Computed values

Compound & Space group & System & Theory & Remark & Lowest stable charge [e] \\
\hline
silicon-I & - & substitutional zirconium & r2SCAN with HSE06 band edges & - & 0.00 \\
B3 aluminum arsenide & - & germanium dopant on an aluminum site & DD-RSH-CAM & a lower state may be missing; a charge may not be stable; a further charge may be stable; this method missed its lab check & -1 \\
zinc-blende Ge$_{0.5}$Si$_{0.5}$ & - & hafnium dopant on a silicon site & DD-RSH-CAM & a further charge may be stable & 0.00 \\
ZrO2 & Pca21 & Ru on Zr's site & HSE06 & - & -4 \\
sinoite (disilicon dinitride oxide) & - & fluorine dopant on an oxygen site & HSE06 & the carriers may be the host's own; a charge may not be stable; a further charge may be stable; this method missed its lab check & -1 \\
α-quartz germanium oxide & - & tin dopant on a germanium site & DD-RSH-CAM & - & 0.00 \\
ordered In$_{0.125}$Al$_{0.875}$N & Cm, #8 & tungsten interstitial defect, chemically ordered alloy & r2SCAN with HSE06 band edges & a lower state may be missing; a further charge may be stable & 0.00 \\
ZnInGaO4 & R3m & Be on Ga's site & DD-RSH-CAM & this method missed its lab check & -1 \\
Ta3N5 & Cmcm & interstitial Cu & HSE06 & a lower state may be missing; a further charge may be stable; this method missed its lab check & 0.00 \\
cubic strontium titanium oxide & - & silicon dopant on a titanium site & DD-RSH-CAM & a further charge may be stable & 0.00 \\
α-quartz SiO2 & P3221 & Cu on Si's site & DD-RSH-CAM & this method missed its lab check & -2 \\
diamond-cubic germanium & - & substitutional titanium & DD-RSH-CAM & a charge may not be stable; a further charge may be stable; this method missed its lab check & -2 \\
ordered Hf$_{0.5}$Zr$_{0.5}$O$_{2}$ & P-1, #2 & nitrogen interstitial defect, chemically ordered alloy & HSE06 & a lower state may be missing; the guest may have taken a host atom's site; a further charge may be stable; this method missed its lab check & -3 \\
Al$_{3}$YN$_{4}$ & Cm, #8 & fluorine interstitial defect, chemically ordered alloy & r2SCAN with HSE06 band edges & a lower state may be missing; a further charge may be stable & -1 \\
alpha-aluminum trifluoride & - & oxygen interstitial defect & HSE06 & a lower state may be missing; the guest may have taken a host atom's site; this method missed its lab check & -2 \\
Y$_{3}$Al$_{5}$O$_{12}$ garnet & - & magnesium dopant on an yttrium site & HSE06 & a further charge may be stable; not checked against measurements & -1 \\